Re2SeTe3 [No. 2] by HSE06+D3 -> computed band gap 0.9 eV
16H polytype of CdI2 [No. 186], nanosheet, 3-layer by r²SCAN+rVV10 -> computed band gap 2.8 eV [measured: bulk CdI2 (phase not stated): band gap = 3.48 eV]